Task: estimate the r2SCAN+rVV10 result for the band of the Si-O stretch of OH bonded to Mo and Si (mixed with the motion of the slab's own bonds; one mode per cell) at the reacting site after the step Mo(CO)6 → Mo(CO)5* + CO on α-cristobalite SiO2(101) with 4.9 single silanols per nm² (1.6 nm² cell) (remark: not checked against measurements; the product may have lower forms).
Answer: infrared intensity per cell for polarization perpendicular to the surface 130 km/mol

Q: What does r2SCAN+rVV10 give for the band of the antisymmetric Si-Cl stretch of Cl bonded to Si (one mode per cell) at the reacting site after the step SiCl2(g) → SiCl2* (at the two atoms of one dimer (bare Si and bare Si)) on pristine Si(001)(2×1) (2.4 nm² cell) (remark: not checked against measurements; this method's intensities are noisy on Si and Ge, and weak ones by twofold or more; the product may have lower forms)?
A: The infrared intensity per cell for polarization perpendicular to the surface is 0.0 km/mol.